Task: estimate the N12 result for the (110) surface of RuCuZn2 [Fm-3m] (6.2 Å film) (remark: doubtful: the average over energy may be far from the value at the Fermi level itself, and can even change the other way).
Answer: DOS within ~0.2 eV of E_F 0.700 states/eV per atom

Task: estimate the HSE06 result for PdCu₃ [P6₃/mmc].
Answer: DOS within ~0.2 eV of E_F 0.245 states/eV per atom